First-principles data

Task: estimate the r2SCAN+U result for Ca1 Ni4 O8 (R-3m).
Answer: theoretical specific capacity for lithium insertion 129 mAh/g and mean potential for lithium intercalation 3.38 V

Q: What does derived from the filling of voids (a learned potential's choice of filling) give for Cr3 O8 (P-1) (element: Li)?
A: The theoretical specific capacity for lithium insertion is 92 mAh/g.

Q: What does derived from the filling of voids (a learned potential's choice of filling) give for Li2 Mn2 Ni1 O8 Ti1 (C2/m)?
A: The theoretical specific capacity for lithium insertion is 144 mAh/g.

Q: What does derived from the filling of voids (a learned potential's choice of filling) give for NiVF8 (Pc) (element: Li)?
A: The theoretical specific capacity for lithium insertion is 100 mAh/g.

Q: What does derived from the filling of voids (the only filling that fitted) give for NbO (Pm-3m) (element: Li)?
A: The theoretical specific capacity for lithium insertion is 80 mAh/g.

Q: What does derived from the filling of voids (a learned potential's choice of filling) give for Cr2 Mn1 O8 (P-1) (element: Li)?
A: The theoretical specific capacity for lithium insertion is 91 mAh/g.